At the r²SCAN+rVV10 level, Cu1 Te3 Th1 Tl1 [Cmcm] shows a volume per atom of 31.8 A^3/atom.
At the MPB, on r²SCAN with the gap of HSE06 level, ilmenite-type ZnSnO3 [R-3] shows a minimum waveguide pitch (two guides, λ = 633 nm) of 1133 nm.
At the Boltzmann equation in r²SCAN+U level, F6 Mn1 Ni1 Zn1 [P4_2nm] (temperature: 300) (remark: without scattering by spins) shows an average lattice thermal conductivity at 300 K (r2SCAN+U) of 6.70 W/m-K, a smallest principal value of the lattice thermal conductivity tensor at 300 K from the Boltzmann transport equation with r²SCAN+U of 6.17 W/m-K and a lattice thermal conductivity anisotropy κ_max/κ_min at 300 K (r2SCAN+U, BTE) of 1.27.
At the r²SCAN level, LaLu2Si6N11 [P4bm] shows a magnetic moment of 0.00 μB/atom.
According to r²SCAN, Be2 N4 Si1 W1 [R3m] has a magnetic moment of 0.00 μB/atom.
According to HSE, O8 Ti3 Zr1 [P2/c] has a computed minimum direct energy gap of 4.73 eV, a computed SOC-corrected band gap of 4.64 eV, a density ρ of 4.83 g/cm³ and a decomposition energy (negative if stable) of 20 meV atom⁻¹.
According to r²SCAN+rVV10, GeSi2As3 [C2/m] has a magnetic moment of 0.00 μB/atom.
At the GGA-PBEsol level, Ba3 Bi4 O12 [Im-3m] shows a ΔEf of -1.65 eV per atom.
According to r²SCAN, the Al3 Mg1 (10-11) surface [R-3m] has a γ_surf of 0.86 J/m^2.
According to perturbation theory for phonon-assisted absorption (PBEsol, moved to HSE06's band edges), B2 O6 Pb1 Sr1 [R-3] has a phonon-assisted absorption coefficient α just above Eg of 1121.2 per cm and a coefficient of phonon-mediated optical absorption at 10 K for a photon energy 0.2 eV above the energy gap of 654.2 per cm.
According to r²SCAN+U, Ni5 O12 Ti3 [R3] (remark: the magnetic order is undecided) has a magnetic moment of 0.20 μB/atom.
According to r²SCAN+U, Ca1 O3 Ti1 [R-3] has an incompressibility of 151 GPa. In experiments on Ca1 O3 Ti1 (perovskite, Pnma), the bulk modulus is 177 GPa (adiabatic aggregate value).
According to r²SCAN+U, Co2 La3 Nb1 O9 [P2_1/c] has a magnetic moment of 0.00 μB/atom.
According to Boltzmann equation in r²SCAN, Li1 Te2 Tl1 [I-42d] (temperature: 300) has a r2SCAN BTE lattice thermal conductivity at 300 K, averaged over x, y and z of 2.20 W/m-K, a smallest principal value of the lattice thermal conductivity tensor at 300 K from the Boltzmann transport equation with r²SCAN of 2.12 W/m-K, a highest-to-lowest directional ratio of lattice thermal conductivity κl at 300 K obtained by solving the BTE with r2SCAN force constants of 1.11, a mean fractional phonon linewidth at T = 300 K from r²SCAN Boltzmann transport calculations of 1.90 % and a Wigner coherence term as a fraction of the total lattice thermal conductivity at 300 K (r2SCAN, Boltzmann transport) of 3.00 %.
At the GGA-PBEsol level, Ge3 O4 Sc4 Zn1 [P-4m2] shows an incompressibility of 103 GPa.
At the r²SCAN+rVV10 level, the Cd1 S2 Zn1 (120) surface [Pna2_1] shows an IP of 6.19 eV.
At the r²SCAN level, the (11-20) surface of Mo2CrHg3B6P12 [P-62m] (no spin) shows a γ_surf of 1.51 J/m^2.
According to HSE, Hg1 Mg2 Se5 Zn2 [I-4m2] has a computed electronic band gap of 1.92 eV.
At the r²SCAN+U level, O7 Ti4 [P1] shows an incompressibility of 187 GPa.
At the r²SCAN level, Ge2 Ni10 O16 Sb1 [R-3m] shows a magnetic moment of 0.26 μB/atom.
According to r²SCAN, HgBeSe2 [I-42d] has a density ρ of 6.82 g/cm³, a decomposition energy (negative if stable) of 30 meV atom⁻¹ and a cohesive energy (E_coh) of 2.90 eV per atom.
At the r²SCAN, harmonic level, Al1 Ga3 N4 [Pmn2_1] shows a frequency of the lowest-lying optic mode at the Brillouin-zone centre (r²SCAN, imaginary taken as negative) of 144 1/cm, a max. phonon frequency at q = 0 (r2SCAN, without NAC) of 735 1/cm, a lowest r2SCAN vibrational frequency among modes that double the unit cell (negative for an imaginary mode) of 110 1/cm, a largest imaginary phonon frequency (r2SCAN, given as negative, 0 if none) of 0 1/cm, a maximum phonon wavenumber at the r2SCAN level of 807 1/cm and a mean vibrational frequency from the r²SCAN functional of 448 1/cm.
At the Boltzmann equation in PET-MAD, on a structure that the potential relaxed and DFT didn't level, Cd1 Cs1 Ga1 Te3 [C2/c] (temperature: 300) shows a proportion of lattice thermal conductivity due to interband phonon tunnelling at 300 K (Boltzmann transport, machine-learned interatomic potential) of 27.86 %, a MLIP-BTE ratio of four-phonon to total scattering for heat-conducting modes at T = 300 K of 11.0 %, a thermal-conductivity-weighted median phonon mean free path at 300 K from the BTE with a machine-learning interatomic potential of 16.2 nm, an a-axis lattice thermal conductivity at 300 K (BTE, machine-learned potential) of 0.58 W/m-K, a bb component of the lattice thermal conductivity tensor at 300 K (BTE with MLIP force constants) of 0.58 W/m-K and a lattice thermal conductivity along the c axis at 300 K (BTE, MLIP) of 0.29 W/m-K.
At the r²SCAN+U level, O8 Sn1 V3 [P1] (remark: without scattering by spins) shows a BTE-calculated LTC along the a axis at 300 K using r2SCAN+U of 10.71 W/m-K, a b-axis κL at 300 K from the phonon BTE with r2SCAN+U of 11.25 W/m-K, a phonon thermal conductivity in the c direction at 300 K from the BTE with r2SCAN+U force constants of 8.47 W/m-K, a maximum directional κL at 300 K from the r2SCAN+U phonon Boltzmann transport equation of 11.32 W/m-K and a r2SCAN+U BTE mean phonon thermal conductivity at 300 K neglecting phonon-isotope scattering of 10.25 W/m-K.
According to r²SCAN0, pyrochlore Sc2Si2O7 has a ΔEf of -3.46 eV per atom.
According to r²SCAN, paracelsian (BaAl2Si2O8) has an incompressibility of 73 GPa.
At the r²SCAN level, SrBr2 [Pbca] shows an interband spacing to the next-higher band at the electron band edge of 0.67 eV, a smallest separation ΔE_min to the next band for near-edge hole states of 0.00 eV, a smallest principal effective mass of holes of 5.21 m₀, a mh* along the heaviest direction of 19.08 m₀, a magnitude of the exchange splitting of the valence band edge of 0.00 eV and an energy separation to the next band at the valence band maximum of 0.03 eV.
According to anisotropic Eliashberg theory in r²SCAN, Sc1 Se1 [P6_3/mmc] has an anisotropic Eliashberg Tc (r2SCAN, with any spin-orbit correction) of 0.0 K.
According to r²SCAN, Nb1 V2 [Fd-3m] (spin-orbit: if heavy) has a logarithmic moment ω_log of the Eliashberg spectral function at the r2SCAN level, after any spin-orbit correction of 18.4 meV, a r2SCAN London penetration depth λL in the clean limit, including any SOC correction of 90 nm, a ξ0 (clean limit, r2SCAN + any SOC correction) of 5 nm, a relative spread of the superconducting gap over the Fermi surface (r2SCAN, with any SOC correction) of 32 %, a product λ⟨ω²⟩ of EPC constant and mean square phonon frequency in r2SCAN, with any SOC correction of 629 meV² and a thermodynamic critical field Hc at 0 K of 526 mT.
According to GGA-PBEsol, Cr2AlB2 MAB phase has an e-ph-limited resistivity at 300 K, minimised over current direction of 4.34 micro-ohm cm, a resistivity anisotropy ρ_max/ρ_min of 9.84, a phonon-limited electrical resistivity at 77 K from the Ziman formula of 0.33 micro-ohm cm, a temperature coefficient of resistivity (TCR) due to electron-phonon scattering at 300 K of 0.510 % per K, an electron momentum relaxation time at 300 K (Drude model) of 40.3 fs and a ħω_p (PBEsol) of 3.59 eV.
At the r²SCAN level, O4 Ru1 Y1 [P2_1/c] shows a magnetic moment of 0.00 μB/atom.
According to HSE, Fe1 O6 Pb2 Ru1 [R3] has a maximum local magnetic moment of 3.94 Bohr magnetons, a magnetization of 0.00 T and a magnetic energy difference ΔE = E_other − EFM (lowest-energy other order) of -65 meV per magnetic atom.